{"formula": "Ti2GeSi3", "sg": "C2", "xc": "LDA", "density of states within about 0.2 eV of the Fermi energy [states/eV per atom]": 0.364}
{"formula": "NbMoCN", "sg": "C2", "case": "-3% biaxial strain in the (001) plane, other dimensions held", "xc": "LDA", "density of states within about 0.2 eV of the Fermi energy [states/eV per atom]": 0.168}
{"formula": "MnFe2Ge", "sg": "Fm-3m", "xc": "r²SCAN", "density of states within about 0.2 eV of the Fermi energy [states/eV per atom]": 0.858, "mean magnitude of the group velocity on the Fermi surface [10⁵ m/s]": 2.697, "spin polarisation in the vicinity of the Fermi level [%]": -18.96, "largest single-site spin moment (m_max) [μ_B]": 2.188}
{"formula": "TiCo2Al", "sg": "P4/mmm", "case": "-0.8% uniaxial strain along [001]", "xc": "PBEsol", "density of states within about 0.2 eV of the Fermi energy [states/eV per atom]": 0.668, "mean magnitude of the group velocity on the Fermi surface [10⁵ m/s]": 2.928, "E_strain [meV atom⁻¹]": 0.619, "uniaxial stress σ (positive in tension) [GPa]": -2.079}
{"formula": "AgIn", "sg": "P4/mmm", "case": "+3% biaxial strain in the (110) plane", "xc": "PBEsol", "density of states within about 0.2 eV of the Fermi energy [states/eV per atom]": 0.340, "mean magnitude of the group velocity on the Fermi surface [10⁵ m/s]": 12.18, "E_strain [meV atom⁻¹]": 8.492, "mean in-plane stress σ∥ (positive = tensile) [GPa]": 2.350}
{"formula": "ZnCuO2", "sg": "P4mm", "xc": "r²SCAN", "density of states within about 0.2 eV of the Fermi energy [states/eV per atom]": 0.217, "mean magnitude of the group velocity on the Fermi surface [10⁵ m/s]": 5.522}
{"formula": "ordered Ge0.5Sn0.5Ta2C2", "sg": "P3m1", "xc": "r²SCAN", "density of states within about 0.2 eV of the Fermi energy [states/eV per atom]": 0.262}
{"formula": "PdMoTe4", "sg": "P-3m1", "case": "on the lattice of PtMoTe4", "xc": "LDA (VWN)", "density of states within about 0.2 eV of the Fermi energy [states/eV per atom]": 0.642}
{"formula": "TaRuIrCo", "sg": "Pmmm", "case": "+1.6% uniaxial strain along [100]", "xc": "LDA", "density of states within about 0.2 eV of the Fermi energy [states/eV per atom]": 0.810, "mean magnitude of the group velocity on the Fermi surface [10⁵ m/s]": 4.180, "E_strain [meV atom⁻¹]": 2.674, "uniaxial stress σ (positive in tension) [GPa]": 4.172}
{"formula": "rock-salt praseodymium monophosphide", "xc": "WC", "density of states within about 0.2 eV of the Fermi energy [states/eV per atom]": 6.054, "mean magnitude of the group velocity on the Fermi surface [10⁵ m/s]": 0.359, "spin polarisation in the vicinity of the Fermi level [%]": 97.97, "largest single-site spin moment (m_max) [μ_B]": 1.913}
{"formula": "Ti3HfCN3", "sg": "Amm2", "case": "+2.25% biaxial strain in the (100) plane", "xc": "PBE", "density of states within about 0.2 eV of the Fermi energy [states/eV per atom]": 0.380, "E_strain [meV atom⁻¹]": 16.56, "mean in-plane stress σ∥ (positive = tensile) [GPa]": 11.21}
{"formula": "PdAu6AgIn2", "sg": "P3m1", "case": "at 2 GPa", "xc": "PBE", "remark": "doubtful", "density of states within about 0.2 eV of the Fermi energy [states/eV per atom]": 0.337}
{"formula": "CCOC", "sg": "I4/mmm", "case": "+3.6% shear strain between [110] and [001]", "xc": "PBE+D3(BJ)", "density of states within about 0.2 eV of the Fermi energy [states/eV per atom]": 0.126, "E_strain [meV atom⁻¹]": 1.745, "tangential stress [GPa]": 0.976}
{"formula": "Hg2Sb2Te5", "sg": "P-3m1", "xc": "rev-vdW-DF2", "remark": "doubtful", "density of states within about 0.2 eV of the Fermi energy [states/eV per atom]": 0.247}
{"formula": "Mn3SnN", "sg": "Pm-3m", "xc": "revPBE", "density of states within about 0.2 eV of the Fermi energy [states/eV per atom]": 0.783, "spin polarisation in the vicinity of the Fermi level [%]": -13.89, "largest single-site spin moment (m_max) [μ_B]": 0.869, "observed": "Mn3SnN (T1 tetragonal (c/a > 1)): ordered moment 3.5 μB (for Mn, Mn(III) site, approximate, preliminary data, neutron diffraction)"}
{"formula": "Fe4Co2PtNi", "sg": "C2/m", "case": "+2% biaxial strain in the (001) plane", "xc": "PBE", "density of states within about 0.2 eV of the Fermi energy [states/eV per atom]": 0.957, "spin polarisation in the vicinity of the Fermi level [%]": -66.63, "largest single-site spin moment (m_max) [μ_B]": 2.690, "E_strain [meV atom⁻¹]": 11.04, "mean in-plane stress σ∥ (positive = tensile) [GPa]": 6.843}